Calculated properties

Calculations on K_{i} in ceria (ceric oxide) with DD-RSH-CAM (remark: a lower state may be missing; a further charge may be stable; this method missed its lab check) yield a highest stable charge of 1 e and a lowest stable charge of 0.00 e.
Calculations on an extra W atom in porous organosilicate glass (SiCOH) with two methyl groups to three Si (Fermi level at mid-gap) with HSE06 on r2SCAN geometries (remark: not checked against measurements; the glass is a bond-switching model; a higher charge may be more stable; no lower charge was tried) yield a most stable charge state of 0.00 e.
Calculations on Pd_{Mo} in 3R-moly disulfide with DD-RSH-CAM (remark: less sure for a partly filled d or f shell; a charge may not be stable; a lower state may be missing) yield a transition level above valence band (-1/-2) of 1.09 eV and a transition level below conduction band (-1/-2) of 0.23 eV.
Calculations on the gas-phase reaction Ta(CH3O)5 + HI → Ta(CH3O)4I + CH3OH with ωB97M-V//ωB97X-D3(BJ) (remark: this method missed its lab check on transition metals' reaction enthalpies) yield a reaction enthalpy at 298 K of -19.7 kJ/mol, a Gibbs energy of reaction at 100 °C and 1 bar of -22.6 kJ/mol, a Gibbs energy of reaction at 200 °C and 1 bar of -23.4 kJ/mol, a Gibbs energy of reaction at 300 °C and 1 bar of -24.2 kJ/mol and a Gibbs energy of reaction at 400 °C and 1 bar of -24.9 kJ/mol.